Computed values

At the r2SCAN, against HSE06's band edges level, a silver substitutional on indium (Ag_In) in cubic ordered In0.75Ga0.25P (P-43m, #215) shows an EA − EV of 0.40 eV and a min(ET − EV, EC − ET) for the deepest defect level of 0.68 eV.

At the r2SCAN, against HSE06's band edges level, a sodium substitutional on calcium (Na_Ca) in rankinite (Ca3Si2O7) shows an EA − EV of 1.57 eV and a min(ET − EV, EC − ET) for the deepest defect level of 1.57 eV.

At the r2SCAN, against HSE06's band edges level, a manganese substitutional on silicon (Mn_Si) in tetragonal ordered Ge0.75Si0.25 (P-4m2, #115) shows an EA − EV of 0.34 eV and a min(ET − EV, EC − ET) for the deepest defect level of 0.34 eV.

At the r2SCAN, against HSE06's band edges level, an arsenic substitutional on sulfur (As_S) in hexagonal CuSCN (P6_3mc, #186) shows an EA − EV of 1.24 eV and a min(ET − EV, EC − ET) for the deepest defect level of 1.24 eV.